- KRhTe2 (P-3m1): DFT (r2SCAN) V/N 28.3 Å³/atom